{"formula": "layered hexagonal (held flat) GaN with Y on 8.33% of the cation sites", "case": "clamped to the wurtzite phase's (0001) plane at 0% biaxial strain, one quasi-random Ga44Y4N48 cell", "xc": "HSE06 on r²SCAN+rVV10 geometries", "remark": "not checked against measurements", "relative energy (wurtzite film = 0) [meV per formula unit]": 505.6}
{"formula": "aqueous conversion of [Zn(C2O4)2(H2O)]²⁻ (trigonal bipyramidal, singlet, ligand bound by 4 carboxyl O) to [Zn(C2O4)2(H2O)2]²⁻ (octahedral, singlet, ligand bound by 4 carboxyl O)", "case": "balanced by liquid water; ligand, in any protonation state: oxalate", "xc": "LC-ωPBE-D3(BJ)/SMD//B3LYP-D4 with no outer waters", "remark": "not checked against measurements", "standard free energy change ΔG° at 25 °C [kJ/mol]": 11.5}
{"formula": "clean β-Si3N4(0001) surface", "case": "C atom (in C2H5O; bonded to 2 H, O and C) of reacted EtOH (split into C2H5O (on Si) and H (on N)), coverage 0.67 × 10¹⁴ cm⁻²", "xc": "HSE06 ΔSCF on r²SCAN+rVV10 geometries", "remark": "not checked against measurements; the surface is metastable, as it has a lower form; other products may be lower", "core-level C 1s binding-energy shift (relative to C bonded to 2 H, O and C in gaseous EtOH) [eV]": -1.05}
{"formula": "O vacancy holding one H in amorphous Ga-Zn oxide (Ga:Zn = 1:5)", "case": "5 sites averaged, local shell Ga1Zn2", "xc": "hybrid DFT (HSE06)", "remark": "a learned potential made the glass; not checked against measurements; leaves out levels buried in the valence band; some of its traps are shallow in r2SCAN, and may ionise in a larger cell", "filled KS defect level vs. CBM, q = -1 [eV]": -1.01}
{"formula": "BiMe3 adsorbed on α-cristobalite SiO2(101) with 4.9 single silanols per nm²", "case": "coverage 0.61 per nm², intact", "xc": "r²SCAN+rVV10", "adsorbate net charge from Bader analysis [e]": 0.03, "VL shift upon adsorption [eV]": -0.13}
{"formula": "acid dissociation [MoO2(OH)(H2O)3]⁺(aq) ⇌ [MoO2(OH)2(H2O)](aq) + H2O + H⁺(aq)", "xc": "ωB97M-V/SMD//B3LYP-D4 with 12 explicit outer waters plus a DLPNO-CCSD(T) correction found without them", "remark": "the same calculation in ωB97M-V/SMD missed its lab check; the method's mean absolute error on like measurements is 1.9 log units", "−log K_a at 25 °C": 6.1}
{"formula": "clean copper (100) surface", "case": "reaction SiMe3(NMe2) → SiMe3* + NMe2* (dissociative adsorption), periodic surface cell, 1.01 nm²", "xc": "rev-vdW-DF2//r²SCAN+rVV10", "remark": "r2SCAN+rVV10 missed its lab check on barriers; a lower path may exist", "activation barrier from the adsorbed state [eV]": 1.74, "ΔE_TS with reactants at infinite separation as reference [eV]": 0.98, "reverse activation energy [eV]": 1.33, "E_a,overall (largest energy increase from any state to a later one) [eV]": 1.74}
{"formula": "gas-phase dissociation MoO2Et → Mo(O)Et + O", "xc": "CCSD(T)//ωB97X-D3(BJ)", "remark": "not checked against measurements; some of this molecule's thresholds have a large triples correction", "BDE(0 K) [eV]": 6.90}
{"formula": "aqueous Si-H bond oxidation with AcOOH as the oxidant in the SiH2(GeH3)-H cluster used to model SiGe", "case": "with 3 extra water molecules treated explicitly, 1 mol L⁻¹ etchant, oxidation via a multistep mechanism", "xc": "LC-ωPBE-D3(BJ)/SMD//B3LYP-D4", "remark": "this method missed its lab check", "relative Gibbs energy of the pre-reactive complex (25 °C, separated reactants as zero) [kJ/mol]": 22.4, "G(adduct intermediate) − G(separated reactants) at 25 °C [kJ/mol]": 93.8, "relative Gibbs energy of TS2 at 25 °C (forming H-O, breaking Si-H and O-O, transferring H, separated reactants = 0) [kJ/mol]": 157.0, "G(product complex) − G(separated reactants) at 25 °C [kJ/mol]": -398.2}
{"formula": "amorphous InGaZnO4 generated with a cooling rate of 270 K/ps", "case": "O atom (bonded to 2 Ga and 2 Zn; 3.09 Å from the defect) at an O vacancy holding one H (charge -1; as H on metal; the missing O was bonded to 2 In and 2 Zn; nearest metals Zn at 1.7 Å, Zn at 1.9 Å, In at 2.7 Å, In at 2.7 Å and Ga at 3.2 Å)", "xc": "DFT (r2SCAN)", "remark": "not checked against measurements; a learned potential made the glass; metals trap two of the electrons, and in HSE06 such forms are almost never as stable as charge +1; includes a lasting rearrangement of the glass; without the cell's charged background, about 0.2 eV higher per unit of positive charge; with the core hole its sign may differ", "initial-state O 1s binding energy relative to the average for oxygen in the defect-free film [eV]": 0.84, "defect-induced initial-state shift in the O 1s binding energy of the same atom [eV]": 0.02}
{"formula": "Si", "case": "Mn_i–B_Si, charge +1, spin 5/2, about C3v symmetry, nucleus: Mn with 1 B at 2.21 Å and 9 Si at 2.48 to 2.82 Å, part of the defect and with the most spin", "xc": "r²SCAN on HSE06 geometries", "remark": "not checked against measurements", "nuclear quadrupole coupling constant of ⁵⁵Mn [MHz]": -20.5}
{"formula": "the gas-phase dissociative ionization e⁻ + Pb(OH)4 → Pb(OH)3 + OH⁺ + 2 e⁻", "xc": "r²SCAN-D4//ωB97X-D3(BJ)", "remark": "not checked against measurements", "reaction threshold energy from thermochemistry at 0 K [eV]": 15.24}